Computed values

| Crystal | Space group | Case | Functional | Remark | Result |
|---|---|---|---|---|---|
| zirconium diboride (ZrB2) | P6/mmm | silicon interstitial migration | PBEsol on r²SCAN geometries | not checked against measurements; may not be converged with the cell's size; a lower path may be missing | transition-state solution energy of Si, highest saddle, vs. elemental bulk Si 11.58 eV |
| titanium diboride (TiB2) | P6/mmm | chromium interstitial migration | PBEsol on r²SCAN geometries | not checked against measurements; may not be converged with the cell's size | transition-state solution energy of Cr, highest saddle, vs. elemental bulk Cr 9.91 eV |